r²SCAN+rVV10//rev-vdW-DF2 predicts that the Ru(C2H5)(CO)2* fragmentation step giving Ru(C2H5)(CO)* + CO* on an Ru(10-15) slab (remark: the same calculation in rev-vdW-DF2 missed its lab check) has an Ea from the adsorbed reactant of 0.08 eV.
r²SCAN+rVV10//rev-vdW-DF2 predicts that CC(O)CO* → CC(C)O* + O* on Mo(111) (remark: the same calculation in rev-vdW-DF2 missed its lab check) has an Ea from the adsorbed reactant of 0.91 eV.